Computed values

[GGA-PBEsol] IrPd3 in I4/mmm, neutral iridium vacancy, periodic cell with 32 atoms: N(E) within ~0.4 eV of E_F = 1.447 states/eV per atom
[GGA-PBEsol] TaPdZn2 in P4/mmm, neutral zinc on the tantalum site, periodic cell with 32 atoms: N(E) within ~0.4 eV of E_F = 0.463 states/eV per atom
[r²SCAN] Ti3Ir2Zn3 in P-62m, neutral zinc on the titanium site, periodic cell with 24 atoms: N(E) within ~0.4 eV of E_F = 0.567 states/eV per atom
[rev-vdW-DF2] ZrTi2TaGe2 in P4mm: N(E) within ~0.4 eV of E_F = 0.708 states/eV per atom
[HSE] Pd5Se2 in C2/c: N(E) within ~0.4 eV of E_F = 0.417 states/eV per atom
[SCAN+rVV10] Sc6AlSn in P4/mmm: N(E) within ~0.4 eV of E_F = 1.422 states/eV per atom
[r2SCAN+D3(BJ)-ATM] MgLa2InN in P4/mmm, neutral interstitial indium, periodic cell with 30 atoms: N(E) within ~0.4 eV of E_F = 0.393 states/eV per atom
[HSE] D019 Ti3In in P63/mmc, titanium-site zirconium, 1 out of 18: N(E) within ~0.4 eV of E_F = 0.672 states/eV per atom
[BEEF-vdW] MnPt14Pd in P4/mmm: N(E) within ~0.4 eV of E_F = 1.363 states/eV per atom, spin polarization near E_F = 6.16 %, largest local spin magnetic moment μ_spin = 3.828 μB
[GGA-PBEsol] TiMnGa4 in P4/mmm, Nb substituting for Ti, 1 in 4: N(E) within ~0.4 eV of E_F = 0.310 states/eV per atom
[optB86b-vdW] Ti6PtNiSi8 in Pm: N(E) within ~0.4 eV of E_F = 0.610 states/eV per atom
[TM] HfMoNb in P4/nmm: N(E) within ~0.4 eV of E_F = 1.198 states/eV per atom
[HSE03] V7Zn in R-3m: N(E) within ~0.4 eV of E_F = 0.846 states/eV per atom
[HSEsol] ZrCoSi in Pnma, silicon-site aluminum, 1 out of 8: N(E) within ~0.4 eV of E_F = 0.441 states/eV per atom
[HSE] YNi4As2 in P42/mnm: N(E) within ~0.4 eV of E_F = 0.506 states/eV per atom
[HSE] phi-AgIn2, silver-site hafnium, 1 out of 8: N(E) within ~0.4 eV of E_F = 0.377 states/eV per atom